gas-phase EI fragmentation pathway Ni(OH)2 + e⁻ → [Ni(OH)]⁺ + OH + 2e⁻ / PBE0-D3(BJ)//ωB97X-D3(BJ) (remark: not checked against measurements) / thermochemical threshold energy at 0 K 12.34 eV
the gas-phase dissociative electron attachment e⁻ + GaCl2(Me-amd) → GaCl2 + Me-amd⁻, Me-amd: N,N'-dimethylacetamidinato / ωB97M-V//ωB97X-D3(BJ) (remark: not checked against measurements) / thermochemical threshold energy at 0 K 2.43 eV
gas-phase dissociative ionization e⁻ + c-C4H7F → C4H6F⁺ (SMILES F[C]1CCC1) + H + 2 e⁻, parent molecule: fluorocyclobutane / r2SCAN-D4//ωB97X-D3(BJ) / thermochemical threshold energy at 0 K 11.06 eV
NiPr2⁻ + HfCl3 fragmentation channel in DEA to gaseous HfCl3(NiPr2) / ωB97M-V//ωB97X-D3(BJ) (remark: not checked against measurements) / thermochemical threshold energy at 0 K 3.60 eV
the gas-phase ion-pair formation e⁻ + GaMe(OiPr) → Ga(OiPr)⁺ + CH3⁻ + e⁻ / r2SCAN-D4//ωB97X-D3(BJ) (remark: not checked against measurements) / thermochemical threshold energy at 0 K 9.65 eV
gas-phase dissociative electron attachment e⁻ + GeCpCl3 → GeCl3 + Cp⁻ / ωB97M-V//ωB97X-D3(BJ) (remark: not checked against measurements) / thermochemical threshold energy at 0 K 0.76 eV
gas-phase dissociative ionization e⁻ + FeMe → Fe⁺ + CH3 + 2 e⁻ / ωB97M-V//ωB97X-D3(BJ) (remark: not checked against measurements; unsure, as CCSD(T) disagrees; a ground state's spin is unsure) / thermochemical threshold energy at 0 K 9.97 eV
dissociation of an isolated RuHCl3 molecule into RuHCl2 and Cl⁻ upon capture of a free electron / ωB97M-V//ωB97X-D3(BJ) (remark: not checked against measurements; a ground state's spin is unsure) / thermochemical threshold energy at 0 K -1.21 eV
gas-phase dissociative ionization e⁻ + Ru(allyl)Br → RuBr + allyl⁺ + 2 e⁻ / B2GP-PLYP-D3(BJ)//ωB97X-D3(BJ) (remark: not checked against measurements) / thermochemical threshold energy at 0 K 11.20 eV
gas-phase ion-pair formation e⁻ + ZnH(NEt2) → ZnH⁻ + NEt2⁺ (rearranged) + e⁻ / B2GP-PLYP-D3(BJ)//ωB97X-D3(BJ) (remark: not checked against measurements) / thermochemical threshold energy at 0 K 7.45 eV
VCl2(NCO)⁺ + Cl + 2e⁻ channel in electron ionization of gaseous VCl3(NCO) / B2GP-PLYP-D3(BJ)//ωB97X-D3(BJ) (remark: not checked against measurements) / thermochemical threshold energy at 0 K 11.97 eV
SiClI⁺ + H + 2e⁻ channel in electron ionization of gaseous SiHClI / r2SCAN-D4//ωB97X-D3(BJ) (remark: not checked against measurements) / thermochemical threshold energy at 0 K 11.09 eV
gas-phase dissociative ionization e⁻ + Al(MeCp)Me2 → AlMe2⁺ + MeCp + 2 e⁻ / r2SCAN-D4//ωB97X-D3(BJ) (remark: not checked against measurements) / thermochemical threshold energy at 0 K 9.42 eV
the gas-phase dissociative electron attachment e⁻ + AlH3(AsH3) → AlH3⁻ + AsH3 / r2SCAN-D4//ωB97X-D3(BJ) (remark: not checked against measurements) / thermochemical threshold energy at 0 K -0.06 eV
dissociative ionization of gaseous PCl2(SH) by electron impact to give PCl2 + SH⁺ + 2 e⁻ / CCSD(T)//ωB97X-D3(BJ) (remark: not checked against measurements) / thermochemical threshold energy at 0 K 12.95 eV
ionizing collision of an electron with a free SeF6 molecule producing SeF5 + F⁺ + 2e / ωB97M-V//ωB97X-D3(BJ) (remark: not checked against measurements) / thermochemical threshold energy at 0 K 21.05 eV
the gas-phase ion-pair formation e⁻ + SnCl(NH2) → SnCl⁺ + NH2⁻ + e⁻ / CCSD(T)//ωB97X-D3(BJ) (remark: not checked against measurements) / thermochemical threshold energy at 0 K 9.72 eV
the gas-phase dissociative ionization e⁻ + MoCl5(SMe) → MoCl5⁺ + SMe + 2 e⁻ / B2GP-PLYP-D3(BJ)//ωB97X-D3(BJ) (remark: not checked against measurements) / thermochemical threshold energy at 0 K 9.71 eV
the gas-phase dissociative ionization e⁻ + As(iPr)Cl2 → As(iPr)Cl⁺ + Cl + 2 e⁻ / PBE0-D3(BJ)//ωB97X-D3(BJ) (remark: not checked against measurements) / thermochemical threshold energy at 0 K 11.21 eV
the gas-phase ion-pair formation e⁻ + RhCp(CO)(NCMe) → RhCp(NCMe)⁻ + CO⁺ + e⁻, NCMe: acetonitrile / B2GP-PLYP-D3(BJ)//ωB97X-D3(BJ) (remark: not checked against measurements) / thermochemical threshold energy at 0 K 16.35 eV
ionizing collision of an electron with a free MoO2(OH) molecule producing MoO(OH) + O⁺ + 2e / B2GP-PLYP-D3(BJ)//ωB97X-D3(BJ) (remark: not checked against measurements) / thermochemical threshold energy at 0 K 20.17 eV
the gas-phase dissociative electron attachment e⁻ + SiF2Br2 → SiF2Br⁻ + Br / B2GP-PLYP-D3(BJ)//ωB97X-D3(BJ) (remark: not checked against measurements) / thermochemical threshold energy at 0 K 1.35 eV
gas-phase dissociative electron attachment e⁻ + BMe2 → BMe + CH3⁻ / PBE0-D3(BJ)//ωB97X-D3(BJ) (remark: not checked against measurements) / thermochemical threshold energy at 0 K 3.52 eV
GaFBr⁺ + F + 2e⁻ channel in electron ionization of gaseous GaF2Br / ωB97M-V//ωB97X-D3(BJ) (remark: not checked against measurements) / thermochemical threshold energy at 0 K 13.51 eV